Within r2SCAN+rVV10, Cu₂SnTe₃(010) (Imm2) covered by ThP(100) (Fm-3m) is found to have an ideal work of separation of 0.841 J/m2, a shortest distance across the interface of 2.29 Å and a work function difference (ThP minus Cu₂SnTe₃) of -1.66 eV. Within r2SCAN+rVV10, WSe₂(0001) (P6₃/mmc) covered by Cu₃Sn(100) (Pmmn) (remark: this method failed a lab check: work of separation) is found to have an ideal work of separation of 0.409 J/m2. CdZnTe₂(001) (P-4m2) [zincblende (100)] covered by Pd(100) (Fm-3m) was studied in r2SCAN+rVV10 (remark: this method failed a lab check: work of separation), where its ideal work of separation equals 1.99 J/m2. GaAs(100) (F-43m) covered by LaCuOSe(102) (P4/nmm), fit 2 was studied in r2SCAN+rVV10, where its ideal work of separation equals 0.875 J/m2, its shortest distance across the interface equals 1.90 Å and its interface dipole potential step ΔV equals -1.04 eV. Cr(111) (Im-3m) covered by Bi₄Se₃(0001) (R-3m) was studied in r2SCAN+rVV10, where its ideal work of separation equals 1.97 J/m2, its shortest distance across the interface equals 2.77 Å and its work function difference (Bi₄Se₃ minus Cr) equals 0.424 eV. BaF₂(110) (Fm-3m) covered by YF₃(010) (Pnma) was studied in r2SCAN+rVV10, where its ideal work of separation equals 0.510 J/m2, its shortest distance across the interface equals 2.25 Å and its interface dipole potential step ΔV equals 2.73 eV. Within r2SCAN+rVV10, Cu₃NbS₄(110) (P-43m) covered by ZnSiN₂(010) (Pna2₁) is found to have an ideal work of separation of 0.888 J/m2, a shortest distance across the interface of 1.89 Å and an interface dipole potential step ΔV of 0.415 eV. I4/mmm WSi2(101) on Ibam SiSe2(110) was studied in r2SCAN+rVV10 (remark: this method failed a lab check: work of separation), where its ideal work of separation equals 0.160 J/m2.